Computed values

Compound & Theory & Remark & Result \\
\hline
reaction Al(CH3CH(CH2)CH3)2(CH3)* → Al(CH3CH(CH2)CH3)2* + CH3* on Al-terminated γ-TiAl(110) & r2SCAN+rVV10//rev-vdW-DF2 & the same calculation in rev-vdW-DF2 missed its lab check; the slab's lower magnetic state isn't used & forward activation barrier from the adsorbed reactant 0.01 eV; apparent activation energy relative to the gas-phase reactant -1.37 eV \\
the reaction BC* → B* + C* on Ru/Si-terminated CsCl-type RuSi(110) & r2SCAN+rVV10//rev-vdW-DF2 & the same calculation in rev-vdW-DF2 missed its lab check; the surface itself rearranges & forward activation barrier from the adsorbed reactant 1.20 eV \\